Relaxed structures from a DFT study of Ir on Al's site in In3AlAs4 (P-43m)

They can include metastable forms and reference structures, such as a clean host or a free molecule. Learned potentials proposed many of the starting structures, and made any amorphous part.

A periodic cell (Al11As48In36Ir, charge +1, atomic moments summing to 0.7 μB), relaxed in r2SCAN+rVV10:
96
Lattice="5.9727 11.9455 5.9727 5.9727 5.9727 -11.9455 -5.9727 11.9455 -5.9727" pbc="T T T"
In 2.986 11.958 -14.927
In 0.014 14.943 -14.931
As 1.432 16.492 -13.365
As 4.547 19.358 -13.369
As 4.543 25.329 -13.368
In 2.959 8.979 -11.939
Al 5.975 11.944 -11.941
Al -0.009 11.962 -11.934
In 2.992 14.927 -11.937
Al 0.004 17.92 -11.94
In 2.984 20.909 -11.937
Al 5.971 23.895 -11.943
As 4.546 10.509 -10.525
As 1.429 13.377 -10.507
As 7.399 13.379 -10.517
As -1.425 16.493 -10.512
As 4.54 16.498 -10.512
As 1.425 19.351 -10.514
As 7.39 19.367 -10.523
As 4.537 22.475 -10.517
As 7.399 25.326 -10.517
In 2.987 6.001 -8.967
In 5.96 8.943 -8.975
In -0.003 8.974 -8.951
In 2.988 11.942 -8.958
In 8.955 11.955 -8.961
In 0.01 14.95 -8.952
In 5.964 14.929 -8.964
In 2.981 17.927 -8.955
In 8.936 17.923 -8.969
In 5.956 20.914 -8.958
In 2.979 23.897 -8.958
In -2.988 11.973 -8.946
As 4.547 7.401 -7.399
As 1.433 10.519 -7.397
As 7.408 10.503 -7.419
As -1.417 13.377 -7.395
As 4.542 13.376 -7.403
As 1.429 16.505 -7.385
As 7.39 16.502 -7.403
As 10.53 19.321 -7.355
As 4.536 19.354 -7.396
As 1.422 22.469 -7.401
As 7.384 22.478 -7.408
As 4.536 25.331 -7.405
In 2.988 2.999 -5.967
Al 0.012 5.978 -5.971
In 2.993 8.971 -5.966
Al 0.011 11.947 -5.965
Al 5.978 11.944 -5.991
In -2.987 14.923 -5.983
In 2.986 14.934 -5.972
In 8.957 14.95 -5.993
Al -0.013 17.924 -5.961
Al 5.96 17.923 -5.971
In 2.974 20.908 -5.974
In -2.964 8.954 -5.947
As -4.584 13.285 -4.596
As 7.408 13.384 -4.551
As 10.586 16.553 -4.601
As 1.441 7.401 -4.541
As -1.408 10.515 -4.535
As 4.556 10.528 -4.544
As 1.433 13.378 -4.541
As -1.439 16.482 -4.531
As 4.54 16.494 -4.545
As 1.419 19.366 -4.524
As 7.39 19.354 -4.545
As 4.525 22.464 -4.536
In -0.001 2.993 -2.987
In 2.991 5.97 -2.98
In 0.017 8.952 -2.973
In 5.97 8.962 -2.985
In -2.967 11.927 -2.974
In 2.992 11.952 -2.989
In 0.009 14.936 -2.983
In 5.967 14.933 -2.994
In 2.984 17.923 -2.988
In -0.017 20.932 -2.966
As 1.423 4.535 -1.421
As -1.424 7.401 -1.423
As 4.542 7.405 -1.424
As 1.438 10.524 -1.424
As 4.547 13.379 -1.429
As 1.428 16.502 -1.427
As 7.409 16.489 -1.445
As 4.547 19.346 -1.432
As 1.398 22.515 -1.335
In 2.987 8.96 0.004
Al -0.001 11.941 0
Al 5.972 11.95 -0.001
In 2.987 14.939 -0.01
As 4.542 10.534 1.435
As 7.397 13.379 1.434
As 4.537 16.496 1.427
Ir 5.956 11.967 5.95

A periodic cell (Al5As24In18Ir, charge +2), relaxed in HSE06:
48
Lattice="-5.9727 -5.9727 5.9727 -5.9727 5.9727 5.9727 -5.9727 0 -11.9455" pbc="T T T"
In -8.966 0.055 -8.937
As -7.406 1.455 -7.391
In -8.942 -2.97 -6.016
Al -5.983 0.003 -5.949
In -8.962 2.996 -5.918
As -10.578 -4.607 -4.605
As -7.42 -1.441 -4.536
As -10.508 1.42 -4.539
As -4.53 1.434 -4.531
In -11.983 -2.969 -2.982
In -3.009 -0.052 -3
In -8.943 0 -2.971
In -11.879 2.993 -2.986
In -5.969 2.977 -2.979
As -16.55 -1.355 -1.365
As -10.5 -1.448 -1.446
As -4.568 -1.424 -1.425
As -13.372 1.449 -1.449
As -7.398 1.434 -1.423
As -10.52 4.561 -1.414
In -8.959 -2.999 -0.005
Al -11.932 0 -0.023
Al -5.989 0.002 0.022
Ir -0.01 0.002 0.008
In -8.962 2.976 -0.003
As -13.351 -1.426 1.424
As -7.418 -1.449 1.442
As -1.385 -1.369 1.377
As -10.519 1.432 1.422
As -7.402 4.559 1.41
As -4.55 1.45 1.451
In -5.935 -2.968 2.972
In -14.908 -0.054 2.996
In -8.974 -0.001 2.968
In -11.948 2.979 2.974
In -6.04 2.997 2.982
As -10.497 -1.443 4.532
As -4.538 -1.426 4.538
As -13.387 1.433 4.524
As -7.41 1.421 4.536
As -7.34 -4.606 4.602
Al -11.937 -0.001 5.945
In -8.961 2.991 5.914
In -8.974 -2.975 6.013
Al -5.974 0.009 5.973
As -7.412 -1.422 7.407
As -10.517 1.449 7.391
In -8.953 0.057 8.937

A periodic cell (Al5As24In18Ir, charge +1, net moment 1 μB), relaxed in HSE06:
48
Lattice="-5.9727 -5.9727 5.9727 -5.9727 5.9727 5.9727 -5.9727 0 -11.9455" pbc="T T T"
As -7.407 1.44 -7.402
In -8.951 -3.003 -6.01
Al -5.977 0.004 -5.958
In -8.939 3.008 -5.955
As -10.576 -4.638 -4.639
As -7.429 -1.439 -4.552
As -10.51 1.455 -4.552
As -4.526 1.434 -4.526
In -11.962 -3.019 -3.018
In -5.984 -2.985 -3
In -14.869 0.031 -3.045
In -8.959 0.011 -2.989
In -3.001 -0.037 -2.975
In -11.913 3.042 -3.018
As -10.511 -1.456 -1.466
As -13.353 1.459 -1.472
As -4.58 -1.423 -1.423
As -16.447 -1.327 -1.422
As -7.401 1.431 -1.428
As -10.511 4.561 -1.422
In -8.961 -2.985 -0.003
Al -11.928 0.008 -0.034
Al -5.993 0.005 0.033
In -8.959 2.982 -0.003
As -13.339 -1.424 1.419
As -1.473 -1.319 1.426
As -10.515 1.432 1.426
As -7.408 4.562 1.421
As -7.408 -1.46 1.465
As -4.571 1.458 1.468
In -11.933 -2.985 2.996
In -5.956 -3.02 3.014
In -14.917 -0.041 2.971
In -8.96 0.01 2.986
In -3.052 0.034 3.044
In -6.005 3.041 3.012
As -10.495 -1.434 4.549
As -13.395 1.435 4.521
As -7.409 1.455 4.549
As -7.353 -4.632 4.644
As -4.567 -1.443 4.567
In -8.974 -2.999 6.006
Al -11.944 0.008 5.956
Al -5.975 0.021 5.973
In -8.974 3.014 5.951
Ir -5.975 5.887 5.969
As -7.383 -1.442 7.378
As -10.509 1.442 7.401

A periodic cell (Al5As24In18Ir, net moment 2 μB), relaxed in HSE06:
48
Lattice="-5.9727 -5.9727 5.9727 -5.9727 5.9727 5.9727 -5.9727 0 -11.9455" pbc="T T T"
As -7.441 1.448 -7.4
In -8.974 -3.05 -5.977
Al -6.006 0.005 -5.985
In -8.973 3.051 -5.979
As -7.432 -1.444 -4.563
As -4.571 1.446 -4.573
As -10.522 1.466 -4.56
As -10.524 -4.668 -4.546
In -11.935 -3.04 -3.005
In -5.982 -2.977 -2.996
In -14.873 -0.008 -3.037
In -8.968 0.014 -3.011
In -3.036 -0.007 -3.04
In -11.936 3.046 -3.007
As -10.517 -1.436 -1.459
As -13.352 1.44 -1.463
As -4.565 -1.412 -1.439
As -7.404 1.425 -1.439
As -10.51 4.559 -1.413
In -8.963 -2.969 -0.002
Al -11.934 0.006 -0.014
Al -5.988 0.002 0.015
Ir -0.004 -0.002 0
In -8.959 2.974 -0.002
As -13.355 -1.413 1.436
As -1.429 -1.306 1.429
As -10.513 1.426 1.439
As -7.407 4.558 1.41
As -7.404 -1.441 1.458
As -4.569 1.439 1.458
In -11.936 -2.977 2.993
In -5.983 -3.043 3.003
In -14.882 -0.008 3.034
In -8.95 0.013 3.007
In -3.049 -0.005 3.035
In -5.979 3.045 3.001
As -7.402 -4.666 4.549
As -4.576 -1.474 4.573
As -10.491 -1.439 4.56
As -13.352 1.449 4.57
As -7.395 1.466 4.557
In -8.949 -3.047 5.97
Al -11.917 0.01 5.982
Al -5.974 0.006 5.973
In -8.943 3.053 5.972
As -7.373 -1.474 7.372
As -10.476 1.45 7.399
As -10.523 -1.308 10.52

A periodic cell (Al5As24In18Ir, charge -1, net moment 3 μB), relaxed in HSE06:
48
Lattice="-5.9727 -5.9727 5.9727 -5.9727 5.9727 5.9727 -5.9727 0 -11.9455" pbc="T T T"
As -7.399 1.429 -7.424
In -8.975 -2.991 -5.953
Al -5.968 0.008 -5.988
In -8.969 2.989 -6.009
As -10.546 -4.567 -4.571
As -7.399 -1.417 -4.547
As -10.517 1.442 -4.544
As -4.539 1.436 -4.548
In -11.924 -2.989 -3.003
In -5.975 -2.973 -2.981
In -8.964 0.008 -2.993
In -2.97 0.025 -2.976
In -11.977 2.988 -2.993
As -10.521 -1.414 -1.425
As -4.529 -1.431 -1.432
As -13.393 1.427 -1.423
As -7.4 1.438 -1.438
As -10.515 4.541 -1.443
In -8.96 -2.972 -0.003
Al -11.961 0.007 0.01
Al -5.96 0.008 -0.009
Ir -0.004 -0.002 0.002
In -8.961 2.992 -0.004
As -13.39 -1.433 1.43
As -7.399 -1.415 1.422
As -10.518 1.439 1.436
As -4.526 1.428 1.423
As -7.406 4.538 1.439
In -11.943 -2.974 2.979
In -5.993 -2.989 2.999
In -14.947 0.025 2.971
In -8.956 0.007 2.989
In -2.976 -0.032 2.972
In -5.941 2.991 2.991
As -10.521 -1.417 4.545
As -4.547 -1.43 4.546
As -13.38 1.436 4.545
As -7.403 1.442 4.541
As -7.371 -4.567 4.567
As -4.574 4.569 4.572
In -8.943 -2.993 5.948
Al -11.954 0.007 5.987
Al -5.976 0 5.974
In -8.952 2.987 6.004
As -7.403 -1.432 7.4
As -10.522 1.428 7.42
As -7.378 4.562 7.376
In -8.973 -0.031 8.972

A periodic cell (Al5As24In18Ir, charge -2, net moment 2 μB), relaxed in HSE06:
48
Lattice="-5.9727 -5.9727 5.9727 -5.9727 5.9727 5.9727 -5.9727 0 -11.9455" pbc="T T T"
As -10.559 -1.453 -7.357
As -7.39 1.421 -7.431
Al -5.964 0.012 -5.99
In -8.946 3.008 -6.041
In -9.002 -3.036 -5.926
As -10.607 -4.654 -4.645
As -7.414 -1.412 -4.56
As -10.523 1.487 -4.554
As -4.535 1.445 -4.542
In -11.889 -3.036 -3.044
In -5.986 -2.954 -2.981
In -14.872 -0.036 -3.038
In -8.977 0.03 -3.009
In -12.008 3.031 -3
In -2.953 0.058 -2.947
As -16.42 -1.375 -1.481
As -10.527 -1.413 -1.444
As -4.536 -1.42 -1.432
As -13.382 1.434 -1.428
As -7.401 1.445 -1.443
As -10.505 4.55 -1.445
In -8.962 -2.948 0
Al -11.956 0.013 0.002
Al -5.968 0.01 -0.002
In -8.96 3 -0.002
As -13.385 -1.42 1.431
As -7.396 -1.415 1.446
As -10.52 1.447 1.442
As -4.538 1.429 1.424
As -7.415 4.55 1.445
As -1.486 -1.359 1.467
In -14.968 0.057 2.944
In -11.935 -2.954 2.98
In -6.028 -3.036 3.044
In -8.946 0.03 3.008
In -3.046 -0.042 3.032
In -5.914 3.024 2.993
As -13.39 1.446 4.543
As -7.316 -4.652 4.644
As -10.511 -1.409 4.561
As -7.399 1.486 4.554
In -8.921 -3.033 5.921
Al -11.96 0.016 5.991
Al -5.975 0.02 5.973
In -8.967 3.016 6.04
Ir -5.965 5.775 5.96
As -7.361 -1.455 7.357
As -10.528 1.427 7.428

A periodic cell (Al5As24In18Ir, charge +4), relaxed in HSE06:
48
Lattice="-5.9727 -5.9727 5.9727 -5.9727 5.9727 5.9727 -5.9727 0 -11.9455" pbc="T T T"
As -7.322 -1.347 -10.581
In -8.981 0.06 -8.925
As -10.508 -1.439 -7.402
As -7.396 1.441 -7.389
In -8.919 -2.971 -6.01
Al -5.979 -0.001 -5.937
In -8.938 2.972 -5.908
As -10.595 -4.594 -4.608
As -10.513 1.414 -4.555
As -7.407 -1.438 -4.526
As -4.539 1.436 -4.533
In -11.99 -2.97 -2.973
In -8.946 0.003 -2.975
In -3.025 -0.036 -2.999
In -11.86 2.955 -2.961
In -5.976 2.975 -2.99
As -10.491 -1.446 -1.448
As -4.56 -1.409 -1.405
As -13.367 1.429 -1.433
As -7.401 1.439 -1.429
As -10.523 4.581 -1.423
In -8.961 -3.016 -0.004
Al -11.906 -0.008 -0.017
Al -6.016 -0.006 0.018
In -8.956 2.976 -0.005
As -13.353 -1.409 1.412
As -7.429 -1.45 1.443
As -10.511 1.442 1.42
As -4.561 1.438 1.439
As -7.398 4.59 1.414
In -5.929 -2.966 2.967
In -14.898 -0.04 2.994
In -8.975 0.002 2.968
In -11.938 2.976 2.979
In -6.06 2.97 2.959
As -10.513 -1.435 4.523
As -13.381 1.443 4.52
As -7.402 1.414 4.549
As -7.324 -4.589 4.617
Al -11.942 0.008 5.927
In -8.98 2.96 5.909
Ir -5.983 -5.959 5.981
In -9.008 -2.969 6.01
Al -5.967 -0.005 5.967
As -7.405 -1.429 7.399
As -10.529 1.438 7.394
In -8.938 0.059 8.915
As -10.611 -1.331 10.599

A periodic cell (Al5As24In18Ir, charge -4), relaxed in HSE06:
48
Lattice="-5.9727 -5.9727 5.9727 -5.9727 5.9727 5.9727 -5.9727 0 -11.9455" pbc="T T T"
As -7.381 1.383 -7.468
As -10.533 -1.449 -7.379
As -10.584 4.598 -7.318
In -8.961 2.979 -6.097
Al -11.939 -0.009 -5.964
Al -5.941 0.029 -6.018
In -8.995 -2.994 -5.875
As -10.565 -4.602 -4.592
As -13.345 -1.45 -4.552
As -4.535 1.469 -4.571
As -13.263 4.626 -4.641
As -7.365 -1.37 -4.537
As -10.525 1.476 -4.546
In -11.856 -3.008 -3.012
In -8.976 0.044 -3.005
In -2.935 0.09 -2.963
In -12.088 2.99 -2.996
In -5.973 -2.934 -2.942
In -14.949 -0.127 -2.931
As -10.515 4.521 -1.456
As -10.533 -1.355 -1.399
As -4.486 -1.426 -1.416
As -13.424 1.403 -1.375
As -7.388 1.46 -1.445
In -8.955 -2.899 0.012
Ir -17.878 0.024 -0.003
Al -5.929 0.027 -0.033
In -8.954 3.009 0.007
Al -11.979 0.029 0.051
As -13.42 -1.427 1.432
As -7.378 -1.352 1.422
As -4.479 1.402 1.388
As -10.525 1.467 1.464
As -7.391 4.518 1.47
In -2.956 -0.146 2.931
In -6.054 -3.009 3.032
In -11.941 -2.937 2.964
In -8.94 0.047 3.021
In -14.965 0.087 2.979
In -5.83 2.976 3.004
As -7.319 -4.621 4.617
As -10.543 -1.374 4.556
As -13.373 1.469 4.596
As -7.386 1.473 4.566
In -8.901 -2.999 5.878
Al -11.963 0.029 6.036
In -8.933 2.994 6.118
As -10.526 1.397 7.476

A periodic cell (Al5As24In18Ir, charge -3, net moment 1 μB), relaxed in HSE06:
48
Lattice="-5.9727 -5.9727 5.9727 -5.9727 5.9727 5.9727 -5.9727 0 -11.9455" pbc="T T T"
As -7.339 -1.299 -10.561
As -7.431 1.408 -7.439
As -10.559 -1.484 -7.348
In -8.966 3.038 -6.055
Ir -11.92 -5.95 -5.98
Al -11.941 0.001 -5.964
Al -5.983 0.025 -6.015
In -8.994 -3.052 -5.899
As -13.319 -1.486 -4.58
As -7.4 -1.4 -4.554
As -10.528 1.491 -4.555
As -4.573 1.474 -4.593
As -10.535 -4.657 -4.544
In -11.874 -3.045 -3.001
In -5.978 -2.94 -2.959
In -14.885 -0.113 -2.987
In -8.979 0.043 -3.015
In -2.991 0.074 -3.024
In -12.033 3.038 -2.999
As -10.532 -1.372 -1.421
As -4.513 -1.406 -1.434
As -16.516 -1.322 -1.39
As -13.385 1.416 -1.419
As -7.392 1.446 -1.442
As -10.508 4.542 -1.428
In -8.959 -2.905 0.013
Al -11.959 0.03 0.033
Al -5.948 0.019 -0.012
In -8.953 2.996 0.009
As -13.394 -1.404 1.446
As -7.375 -1.384 1.449
As -4.514 1.405 1.426
As -7.393 4.54 1.445
As -10.516 1.452 1.466
In -6.024 -3.057 3.025
In -11.936 -2.939 2.981
In -3.015 -0.126 2.994
In -8.929 0.043 3.032
In -14.911 0.075 3.037
In -5.864 3.025 3.001
As -7.374 -4.663 4.57
As -10.515 -1.392 4.571
As -13.342 1.478 4.618
As -7.374 1.491 4.568
In -8.916 -3.046 5.906
Al -11.925 0.033 6.033
In -8.922 3.052 6.063
As -10.465 1.422 7.446

A periodic cell (Al5As24In18Ir, charge +3, net moment 1 μB), relaxed in HSE06:
48
Lattice="-5.9727 -5.9727 5.9727 -5.9727 5.9727 5.9727 -5.9727 0 -11.9455" pbc="T T T"
As -7.324 -1.353 -10.563
As -10.506 -1.436 -7.401
As -7.397 1.441 -7.4
In -8.925 -2.965 -6.013
Al -5.984 -0.003 -5.944
In -8.943 2.974 -5.921
As -10.588 -4.603 -4.607
As -10.506 1.411 -4.551
As -7.41 -1.443 -4.523
As -4.532 1.438 -4.541
In -11.984 -2.964 -2.977
In -8.939 -0.001 -2.972
In -3.02 -0.043 -3.007
In -14.9 0.06 -3.008
In -11.863 2.969 -2.982
In -5.974 2.976 -2.997
As -10.5 -1.445 -1.449
As -4.563 -1.411 -1.409
As -13.365 1.446 -1.444
As -7.393 1.438 -1.43
As -10.519 4.571 -1.419
In -8.96 -2.989 -0.005
Al -11.918 0.006 -0.026
Al -6.001 0.007 0.023
Ir -0.01 0.008 0.007
In -8.96 2.963 -0.005
As -13.353 -1.411 1.408
As -7.416 -1.448 1.443
As -10.522 1.438 1.427
As -4.559 1.451 1.445
As -7.405 4.572 1.415
In -5.933 -2.964 2.973
In -14.902 -0.044 3.001
In -8.979 -0.001 2.968
In -3.019 0.06 3.005
In -11.943 2.977 2.992
In -6.056 2.98 2.978
As -10.508 -1.441 4.522
As -13.386 1.435 4.532
As -7.41 1.414 4.547
As -7.332 -4.6 4.606
Al -11.937 -0.003 5.941
In -8.98 2.967 5.917
In -8.994 -2.967 6.012
Al -5.973 -0.004 5.97
As -7.413 -1.43 7.4
As -10.527 1.437 7.403
As -10.608 -1.341 10.576

A periodic cell (Al5As24In18Ir), relaxed in HSE06:
48
Lattice="-5.9727 -5.9727 5.9727 -5.9727 5.9727 5.9727 -5.9727 0 -11.9455" pbc="T T T"
As -7.419 1.443 -7.399
As -10.58 -1.466 -7.337
In -8.982 -3.057 -5.993
Al -5.98 0.011 -5.962
In -8.944 3.05 -5.992
As -10.619 -4.699 -4.686
As -7.444 -1.445 -4.571
As -10.515 1.497 -4.557
As -4.522 1.433 -4.519
In -11.94 -3.07 -3.05
In -14.797 0.02 -3.114
In -5.995 -2.973 -3.001
In -8.973 0.019 -3.01
In -11.954 3.091 -3.035
In -2.979 -0.014 -2.948
As -10.522 -1.461 -1.482
As -16.355 -1.272 -1.51
As -13.34 1.466 -1.486
As -4.583 -1.416 -1.425
As -7.406 1.43 -1.435
As -10.508 4.565 -1.423
In -8.963 -2.972 -0.002
Al -11.927 0.013 -0.04
Al -5.997 0.007 0.039
In -8.958 2.987 -0.001
As -13.338 -1.414 1.423
As -10.513 1.432 1.434
As -7.411 4.569 1.424
As -7.402 -1.466 1.484
As -1.55 -1.248 1.498
As -4.583 1.462 1.48
In -14.943 -0.017 2.947
In -11.926 -2.972 2.999
In -8.948 0.019 3.008
In -5.968 3.083 3.026
In -5.979 -3.07 3.05
In -3.119 0.02 3.106
As -13.403 1.434 4.517
As -10.481 -1.438 4.571
As -7.407 1.498 4.558
As -7.309 -4.696 4.69
In -8.944 -3.053 5.987
Al -11.943 0.017 5.963
Al -5.975 0.046 5.973
In -8.967 3.06 5.994
Ir -5.964 5.726 5.959
As -7.34 -1.47 7.334
As -10.498 1.447 7.4

A periodic cell (Al5As24In18Ir, charge -2), relaxed in HSE06:
48
Lattice="-5.9727 -5.9727 5.9727 -5.9727 5.9727 5.9727 -5.9727 0 -11.9455" pbc="T T T"
As -7.505 1.423 -7.423
Al -6.046 0.002 -6.026
In -9.001 3.095 -6.032
In -9.012 -3.142 -5.949
As -7.459 -1.457 -4.591
As -10.549 1.494 -4.58
As -4.622 1.459 -4.631
As -10.499 -4.766 -4.518
In -14.834 -0.114 -3.066
In -3.068 0.023 -3.103
In -11.913 -3.133 -3.032
In -6.001 -2.965 -2.996
In -9.005 0.016 -3.048
In -12.01 3.079 -3.028
As -10.551 -1.435 -1.481
As -4.562 -1.407 -1.462
As -13.357 1.409 -1.483
As -7.418 1.408 -1.462
As -10.522 4.537 -1.413
In -8.977 -2.932 -0.008
Al -11.951 0 -0.01
Al -5.99 -0.005 -0.001
In -8.968 2.956 -0.007
As -13.375 -1.412 1.445
As -1.435 -1.234 1.426
As -7.412 4.538 1.399
As -7.395 -1.439 1.466
As -10.523 1.414 1.451
As -4.58 1.409 1.461
In -6.023 -3.132 3.007
In -11.94 -2.97 2.984
In -3.105 -0.111 3.045
In -8.936 0.02 3.031
In -5.923 3.076 3.009
In -14.863 0.018 3.088
As -7.437 -4.761 4.504
As -4.629 -1.546 4.604
As -10.487 -1.448 4.574
As -13.324 1.466 4.62
As -7.387 1.494 4.563
In -8.932 -3.133 5.919
Ir -5.98 -5.962 5.961
Al -11.896 0.011 6.011
Al -5.982 -0.01 5.965
In -8.926 3.104 6.011
As -7.338 -1.547 7.321
As -10.426 1.43 7.401
As -10.523 -1.241 10.507

A periodic cell (Al5As24In18Ir, charge -1, net moment 1 μB), relaxed in HSE06:
48
Lattice="-5.9727 -5.9727 5.9727 -5.9727 5.9727 5.9727 -5.9727 0 -11.9455" pbc="T T T"
As -7.441 1.457 -7.395
As -10.582 -1.489 -7.33
In -9.002 -3.09 -5.95
Al -11.944 0.036 -5.97
Al -6.001 0.018 -5.98
In -8.964 3.089 -6.005
Ir -11.936 5.766 -5.979
As -10.577 -4.729 -4.606
As -13.302 -1.492 -4.613
As -7.447 -1.44 -4.572
As -10.523 1.515 -4.558
As -4.556 1.455 -4.557
In -14.796 -0.004 -3.107
In -11.906 -3.082 -3.036
In -5.988 -2.957 -2.994
In -8.98 0.033 -3.021
In -2.998 0.03 -3.002
In -11.973 3.097 -3.013
As -10.523 -1.435 -1.472
As -16.385 -1.262 -1.517
As -13.344 1.457 -1.469
As -4.561 -1.398 -1.442
As -7.405 1.436 -1.442
As -10.503 4.57 -1.412
In -8.959 -2.948 0.001
Al -11.932 0.018 -0.017
Al -5.983 0.012 0.023
In -8.956 2.99 0.001
As -13.351 -1.398 1.446
As -10.507 1.438 1.447
As -7.409 4.57 1.416
As -7.392 -1.441 1.478
As -1.519 -1.245 1.513
As -4.569 1.452 1.467
In -6.001 -3.083 3.04
In -11.924 -2.956 2.998
In -14.914 0.03 3.005
In -8.934 0.033 3.024
In -5.939 3.09 3.008
In -3.114 -0.003 3.106
As -7.338 -4.727 4.611
As -10.47 -1.435 4.577
As -13.36 1.457 4.561
As -7.389 1.515 4.562
In -8.913 -3.087 5.948
Al -11.914 0.023 5.985
In -8.941 3.096 6.008
As -10.467 1.461 7.398

A periodic cell (Al5As24In18Ir, charge +2), relaxed in DD-RSH-CAM:
48
Lattice="-5.9727 -5.9727 5.9727 -5.9727 5.9727 5.9727 -5.9727 0 -11.9455" pbc="T T T"
In -8.964 0.053 -8.938
As -7.403 1.453 -7.387
In -8.944 -2.973 -6.014
Al -5.983 0.003 -5.949
In -8.964 2.998 -5.921
As -10.583 -4.612 -4.611
As -7.419 -1.439 -4.539
As -10.511 1.418 -4.543
As -4.533 1.431 -4.533
In -11.982 -2.972 -2.984
In -3.006 -0.05 -2.997
In -8.943 0.001 -2.972
In -11.881 2.995 -2.988
In -5.97 2.978 -2.98
As -10.503 -1.446 -1.445
As -4.571 -1.42 -1.421
As -16.556 -1.349 -1.36
As -13.369 1.446 -1.448
As -7.395 1.431 -1.42
As -10.523 4.565 -1.412
In -8.959 -3 -0.005
Al -11.932 0.001 -0.025
Al -5.989 0.003 0.024
Ir -0.01 0.003 0.009
In -8.962 2.978 -0.003
As -13.348 -1.423 1.42
As -7.416 -1.447 1.44
As -1.38 -1.364 1.371
As -10.522 1.43 1.419
As -4.553 1.447 1.45
As -7.398 4.563 1.408
In -5.936 -2.971 2.974
In -14.911 -0.052 2.993
In -8.973 0 2.969
In -11.947 2.98 2.975
In -6.037 2.999 2.985
As -10.498 -1.441 4.535
As -4.541 -1.424 4.541
As -13.384 1.43 4.526
As -7.407 1.419 4.54
As -7.334 -4.611 4.606
Al -11.936 -0.001 5.944
In -8.959 2.992 5.917
In -8.972 -2.978 6.011
Al -5.975 0.009 5.973
As -7.41 -1.42 7.405
As -10.519 1.446 7.388
In -8.955 0.054 8.939

A periodic cell (Al5As24In18Ir, charge +1, net moment 1 μB), relaxed in DD-RSH-CAM:
48
Lattice="-5.9727 -5.9727 5.9727 -5.9727 5.9727 5.9727 -5.9727 0 -11.9455" pbc="T T T"
As -7.404 1.436 -7.398
In -8.953 -3.006 -6.01
Al -5.977 0.004 -5.957
In -8.941 3.01 -5.958
As -10.582 -4.643 -4.645
As -7.428 -1.438 -4.555
As -10.513 1.454 -4.555
As -4.528 1.43 -4.528
In -11.962 -3.023 -3.02
In -5.984 -2.985 -3
In -14.868 0.029 -3.047
In -8.96 0.011 -2.99
In -2.998 -0.036 -2.972
In -11.916 3.046 -3.021
As -10.515 -1.455 -1.465
As -13.349 1.457 -1.471
As -4.582 -1.42 -1.42
As -16.448 -1.319 -1.419
As -7.398 1.428 -1.424
As -10.514 4.564 -1.42
In -8.961 -2.985 -0.003
Al -11.928 0.008 -0.036
Al -5.993 0.005 0.034
In -8.959 2.983 -0.002
As -13.336 -1.421 1.416
As -1.472 -1.312 1.423
As -10.518 1.428 1.422
As -7.404 4.565 1.419
As -7.405 -1.458 1.463
As -4.575 1.455 1.467
In -11.934 -2.985 2.996
In -5.957 -3.024 3.017
In -14.92 -0.04 2.968
In -8.959 0.01 2.987
In -3.053 0.033 3.046
In -6.001 3.044 3.015
As -13.393 1.432 4.523
As -10.496 -1.432 4.552
As -4.572 -1.442 4.571
As -7.405 1.455 4.552
As -7.348 -4.636 4.65
In -8.973 -3.002 6.006
Al -11.945 0.008 5.955
Al -5.975 0.022 5.973
In -8.972 3.015 5.954
Ir -5.976 5.886 5.97
As -7.378 -1.441 7.374
As -10.512 1.438 7.398

A periodic cell (Al5As24In18Ir, net moment 2 μB), relaxed in DD-RSH-CAM:
48
Lattice="-5.9727 -5.9727 5.9727 -5.9727 5.9727 5.9727 -5.9727 0 -11.9455" pbc="T T T"
As -7.441 1.448 -7.4
In -8.974 -3.05 -5.977
Al -6.006 0.005 -5.985
In -8.973 3.051 -5.979
As -7.432 -1.444 -4.563
As -4.571 1.446 -4.573
As -10.522 1.466 -4.56
As -10.524 -4.668 -4.546
In -11.935 -3.04 -3.005
In -5.982 -2.977 -2.996
In -14.873 -0.008 -3.037
In -8.968 0.014 -3.011
In -3.036 -0.007 -3.04
In -11.936 3.046 -3.007
As -10.517 -1.436 -1.459
As -13.352 1.44 -1.463
As -4.565 -1.412 -1.439
As -7.404 1.425 -1.439
As -10.51 4.559 -1.413
In -8.963 -2.969 -0.002
Al -11.934 0.006 -0.014
Al -5.988 0.002 0.015
Ir -0.004 -0.002 0
In -8.959 2.974 -0.002
As -13.355 -1.413 1.436
As -1.429 -1.306 1.429
As -10.513 1.426 1.439
As -7.407 4.558 1.41
As -7.404 -1.441 1.458
As -4.569 1.439 1.458
In -11.936 -2.977 2.993
In -5.983 -3.043 3.003
In -14.882 -0.008 3.034
In -8.95 0.013 3.007
In -3.049 -0.005 3.035
In -5.979 3.045 3.001
As -7.402 -4.666 4.549
As -4.576 -1.474 4.573
As -10.491 -1.439 4.56
As -13.352 1.449 4.57
As -7.395 1.466 4.557
In -8.949 -3.047 5.97
Al -11.917 0.01 5.982
Al -5.974 0.006 5.973
In -8.943 3.053 5.972
As -7.373 -1.474 7.372
As -10.476 1.45 7.399
As -10.523 -1.308 10.52

A periodic cell (Al5As24In18Ir, charge -1, net moment 3 μB), relaxed in DD-RSH-CAM:
48
Lattice="-5.9727 -5.9727 5.9727 -5.9727 5.9727 5.9727 -5.9727 0 -11.9455" pbc="T T T"
As -7.395 1.426 -7.422
In -8.975 -2.99 -5.952
Al -5.968 0.008 -5.99
In -8.968 2.988 -6.011
As -10.545 -4.565 -4.57
As -7.395 -1.414 -4.55
As -4.543 1.433 -4.552
As -10.519 1.44 -4.546
In -11.922 -2.988 -3.002
In -5.975 -2.973 -2.982
In -8.964 0.007 -2.993
In -2.971 0.027 -2.977
In -11.979 2.987 -2.992
As -10.524 -1.41 -1.42
As -4.531 -1.428 -1.43
As -13.391 1.424 -1.42
As -7.398 1.435 -1.436
As -10.517 4.543 -1.441
In -8.96 -2.972 -0.003
Al -11.962 0.008 0.011
Al -5.959 0.008 -0.01
Ir -0.005 -0.001 0.003
In -8.961 2.992 -0.004
As -13.388 -1.431 1.428
As -7.397 -1.412 1.418
As -10.521 1.436 1.434
As -4.528 1.425 1.419
As -7.404 4.539 1.437
In -11.943 -2.974 2.979
In -5.995 -2.987 2.998
In -14.946 0.027 2.972
In -8.956 0.007 2.99
In -2.977 -0.034 2.973
In -5.939 2.99 2.99
As -10.525 -1.413 4.548
As -4.55 -1.428 4.55
As -13.376 1.434 4.549
As -7.4 1.44 4.543
As -7.373 -4.565 4.566
As -4.573 4.567 4.571
In -8.944 -2.991 5.946
Al -11.954 0.007 5.988
Al -5.976 0.002 5.974
In -8.953 2.986 6.005
As -7.399 -1.429 7.397
As -10.525 1.425 7.419
As -7.379 4.56 7.378
In -8.972 -0.032 8.971
